DFT results

Task: estimate the HSE06 + spin-orbit coupling result for holes in the valence band of hexagonal CsPb(CO₃)F [No. 187].
Answer: S at carrier concentration 1e+18 cm⁻³ and T = 600 K 625 μV/K, S at carrier concentration 1e+19 cm⁻³ and T = 600 K 428 μV/K, S at carrier concentration 1e+20 cm⁻³ and T = 600 K 236 μV/K and S at carrier concentration 1e+21 cm⁻³ and T = 600 K 78 μV/K

Q: What does HSE06 + spin-orbit coupling give for conduction electrons in cubic perovskite RbPbF₃?
A: The S at carrier concentration 1e+18 cm⁻³ and T = 600 K is -474 μV/K, the S at carrier concentration 1e+19 cm⁻³ and T = 600 K is -280 μV/K and the S at carrier concentration 1e+20 cm⁻³ and T = 600 K is -114 μV/K.

Task: estimate the r²SCAN + spin-orbit coupling result for holes in the valence band of alpha-Hf₂O(PO₄)₂.
Answer: S at carrier concentration 1e+18 cm⁻³ and T = 600 K 781 μV/K, S at carrier concentration 1e+19 cm⁻³ and T = 600 K 582 μV/K, S at carrier concentration 1e+20 cm⁻³ and T = 600 K 384 μV/K and S at carrier concentration 1e+21 cm⁻³ and T = 600 K 189 μV/K

Q: What does r²SCAN + spin-orbit coupling give for conduction electrons in trigonal Ac₂O₃ [No. 164]?
A: The S at carrier concentration 1e+18 cm⁻³ and T = 600 K is -530 μV/K, the S at carrier concentration 1e+19 cm⁻³ and T = 600 K is -342 μV/K, the S at carrier concentration 1e+20 cm⁻³ and T = 600 K is -214 μV/K and the S at carrier concentration 1e+21 cm⁻³ and T = 600 K is -134 μV/K.

Task: estimate the r²SCAN + spin-orbit coupling result for holes in Mg2BN2Br [C2/c].
Answer: S at carrier concentration 1e+18 cm⁻³ and T = 600 K 746 μV/K, S at carrier concentration 1e+19 cm⁻³ and T = 600 K 548 μV/K, S at carrier concentration 1e+20 cm⁻³ and T = 600 K 351 μV/K and S at carrier concentration 1e+21 cm⁻³ and T = 600 K 162 μV/K

Q: What does HSE06 + spin-orbit coupling give for holes in the valence band of orthorhombic LiBaGe₂ [No. 62]?
A: The S at carrier concentration 1e+18 cm⁻³ and T = 600 K is 1 μV/K, the S at carrier concentration 1e+19 cm⁻³ and T = 600 K is 1 μV/K, the S at carrier concentration 1e+20 cm⁻³ and T = 600 K is 1 μV/K and the S at carrier concentration 1e+21 cm⁻³ and T = 600 K is -1 μV/K.

Q: What does HSE06 + spin-orbit coupling give for holes in the valence band of triclinic PdSb₂F₁₂ [No. 2] (remark: The holes are so heavy that they may hop rather than move in bands, which the calculation assumes)?
A: The S at carrier concentration 1e+18 cm⁻³ and T = 600 K is 797 μV/K, the S at carrier concentration 1e+19 cm⁻³ and T = 600 K is 599 μV/K, the S at carrier concentration 1e+20 cm⁻³ and T = 600 K is 400 μV/K and the S at carrier concentration 1e+21 cm⁻³ and T = 600 K is 193 μV/K.

Q: What does r²SCAN + spin-orbit coupling give for electrons in CuIrSiS4 [Imma]?
A: The S at carrier concentration 1e+18 cm⁻³ and T = 600 K is -515 μV/K, the S at carrier concentration 1e+19 cm⁻³ and T = 600 K is -322 μV/K, the S at carrier concentration 1e+20 cm⁻³ and T = 600 K is -166 μV/K and the S at carrier concentration 1e+21 cm⁻³ and T = 600 K is -100 μV/K.

Q: What does r²SCAN + spin-orbit coupling give for holes in the valence band of rocksalt PbTe (remark: The undoped crystal's own electrons and holes change the coefficient by 10 μV/K or more up to 10¹⁸ per cm³ at 300 K, up to 10¹⁹ at 600 K and up to 10²⁰ at 900 K, and the second set's often at heavier doping and lower temperature too. Those values hang on the gap, and on giving electrons and holes the same relaxation time. r2SCAN usually makes a gap too narrow. HSE06 gives these bands a gap of 0.20 eV)?
A: The S at carrier concentration 1e+18 cm⁻³ and T = 600 K is 21 μV/K, the S at carrier concentration 1e+19 cm⁻³ and T = 600 K is 244 μV/K, the S at carrier concentration 1e+20 cm⁻³ and T = 600 K is 229 μV/K and the S at carrier concentration 1e+21 cm⁻³ and T = 600 K is 102 μV/K.

Task: estimate the r²SCAN + spin-orbit coupling result for electrons in YCu3S3 [P-31m].
Answer: S at carrier concentration 1e+18 cm⁻³ and T = 600 K -712 μV/K, S at carrier concentration 1e+19 cm⁻³ and T = 600 K -514 μV/K, S at carrier concentration 1e+20 cm⁻³ and T = 600 K -319 μV/K and S at carrier concentration 1e+21 cm⁻³ and T = 600 K -145 μV/K

Q: What does r²SCAN + spin-orbit coupling give for conduction electrons in monoclinic ordered Sc₀.₁₂₅Al₀.₈₇₅N [No. 8]?
A: The S at carrier concentration 1e+18 cm⁻³ and T = 600 K is -450 μV/K, the S at carrier concentration 1e+19 cm⁻³ and T = 600 K is -260 μV/K, the S at carrier concentration 1e+20 cm⁻³ and T = 600 K is -128 μV/K and the S at carrier concentration 1e+21 cm⁻³ and T = 600 K is -69 μV/K.

Q: What does HSE06 + spin-orbit coupling give for holes in beta-KSiH3 [Pnma]?
A: The S at carrier concentration 1e+18 cm⁻³ and T = 600 K is 715 μV/K, the S at carrier concentration 1e+19 cm⁻³ and T = 600 K is 516 μV/K, the S at carrier concentration 1e+20 cm⁻³ and T = 600 K is 318 μV/K and the S at carrier concentration 1e+21 cm⁻³ and T = 600 K is 121 μV/K.